Crystal; Symmetry; Case; Theory; Remark; Result
Ca2LuSbO6; R-3, No. 148; neutral V(O), 40-atom simulation cell, with respect to the elemental phases; hybrid DFT (HSE06); doubtful: it includes the strain energy of another functional's geometry; defect formation enthalpy ΔHf 4.3 eV
Y6MnAs2; P31m, No. 157; Ga(As), 1/6 substitution; hybrid DFT (HSE06); doubtful: it includes the strain energy of another functional's geometry; energy of substitution 1.6 eV
TlSe-type KInS2; -; (100) facet, 15.4 Å slab; hybrid DFT (HSE06); -; conduction band minimum below the vacuum level 3.4 eV
Cs2PbBr4; C2/m; (100) surface, 18.7 Å film; DFT-PBEsol; -; ionisation energy 5.3 eV
Al4NPAs2; Pmm2, No. 25; -; WC; doubtful: it includes the strain energy of another functional's geometry; E_form -0.5 eV/atom
V2Se; P4/nmm, No. 129; Br(Se), 1/8 substitution; HSE06+D3(BJ); -; near-Fermi-level density of states (DOS, window half-width ≈ 0.4 eV) 0.569 states/eV per atom
CsTaP2O8; C2/m; neutral Cs vacancy, 48-atom cell; mBEEF; doubtful; total magnetic moment per cell 1 μB
CoPt4Ni3; C2/m, No. 12; -; DFT-PBEsol; -; "near-Fermi-level density of states (DOS, window half-width ≈ 0.4 eV) 1.291 states/eV per atom; spin polarization near EF -52.89 %; maximum site-projected spin moment 1.959 μB"